DFT results

| crystal | system | theory | remark | quadrupole coupling C_Q of ¹⁷O [MHz] | field-gradient asymmetry η |
|---|---|---|---|---|---|
| a-InGaZnO$_{4}$ | O atom (bonded to 3 Ga and 1 Zn; 2.63 Å from the defect) at interstitial H (charge -1; as a hydroxyl; nearest metals Ga at 2.3 Å, Ga at 2.4 Å, Zn at 2.4 Å, In at 2.6 Å and Zn at 2.7 Å) | r2SCAN meta-GGA | such values missed their lab check; a learned potential made the glass; it may ionize in a larger cell; metals trap two of the electrons, and in HSE06 such forms are almost never as stable as charge +1; includes a lasting rearrangement of the glass | 3.81 | 0.85 |